Mo4AlGeC2 (space group P-6m2) was studied in r²SCAN+SOC, where its energy of formation equals -0.13 eV per atom.
Within PET-OMat-S (machine-learned potential), Ta₃NbV₆Al₂ (space group R3m, No. 160) is found to have an energy of formation of -0.15 eV per atom.
Within PET-OMAD-S (machine-learned potential), Ti4GaC2As (space group P-6m2) is found to have a volume of 13.1 Å³ per atom.
BeGeSb₂ (space group I-42d, No. 122) was studied in PBEsol, where its energy of formation equals 0.07 eV per atom.
Ge₂Si (space group P3m1, No. 156) (-2.25% biaxial strain in the (0001) plane, other dimensions held) was studied in HSE06, where its calculated smallest direct gap equals 1.835 eV.
Lu₂BiPO₈ (space group C2, No. 5) was studied in HISS, where its calculated band gap equals 4.06 eV.
Within OFR2, NbZrGe₂As₂ (space group P4mm, No. 99) is found to have an energy of formation of -0.66 eV per atom.
Within PBEsol, A15 Mo₃Pt (space group Pm-3n, No. 223) (remark: doubtful) is found to have a resistivity at 300 K of 73.9 μΩ cm.
Within PET-MAD-S 1.6+D3(BJ) (machine-learned potential), ordered HfS₁.₅Se₀.₅ (space group Pm, No. 6) (-1.5% biaxial strain in the (100) plane) is found to have a volume of 22.6 Å³ per atom.
Within LDA, FeRhCu₄ (space group Amm2, No. 38) (remark: doubtful: it includes the strain energy of another functional's geometry) is found to have an energy of formation of 0.12 eV per atom.
CaPtAgGe2 (space group F222) (on the lattice of SrPtAgGe2) was studied in PBEsol, where its density of states within about 0.2 eV of the Fermi level equals 0.469 states/eV per atom.
Ta₂Co (space group I4/mcm, No. 140) was studied in r2SCAN, where its lowest optical phonon at the zone centre (negative if imaginary) equals 89.97 cm⁻¹.